Calculated properties

crystal; symmetry; case; theory; remark; result
rhombohedral ReLi2O3; R-3c; -; HSE06; -; calculated minimum direct band gap 2.78 eV
TmScPt6B2; P4mm; -; GGA-PBE; -; incompressibility 178 GPa
tetragonal EuSiF6; P4_2/mcm; -; r²SCAN; the magnetic order is undecided; magnetic moment 0.88 μ_B/atom
orthorhombic PtCs2O2; Immm; -; r2SCAN+rVV10; -; "ρ_calc 8.17 g/cm³; ΔE vs. competing phases 40 meV/atom; cohesive energy E_c 3.83 eV atom⁻¹"
orthorhombic barium manganese fluoride; Cmc2_1; -; HSE06; -; calculated band gap 5.25 eV
tetragonal ZrCs4Se4; P-42_1c; -; GGA-PBE; -; "ρ_calc 3.84 g/cm³; cohesive energy E_c 3.49 eV atom⁻¹"
Bi3O3(OH)Cl2; P1; -; r²SCAN; -; heat of formation -1.27 eV atom⁻¹
cubic AlHf3O; Pm-3m; -; GGA-PBE; -; magnetic moment 0.00 μ_B/atom
EuTeS3; P21/m; -; r2SCAN+D3; -; "maximum local moment m_max 6.76 μB; volume magnetization μ_0M 0.64 T; magnitude of the spin polarisation of the Fermi-level density of states 74 %; lowest energy among non-FM spin configurations, referenced to FM 2 meV per magnetic atom"
orthorhombic FeVTi2As2; Immm; -; r²SCAN; -; heat of formation -0.76 eV atom⁻¹
ZrSnSe3; Pnma; gap: HSE06, wavelength: 589, thickness: 500; r2SCAN+rVV10 with independent particles and HSE06's gap, where absorption reaches 1 per μm; -; absorption onset (α = 1 μm⁻¹) 1.40 eV
LiLuZnAs2; P3m1; -; r²SCAN; -; magnetic moment 0.00 μ_B/atom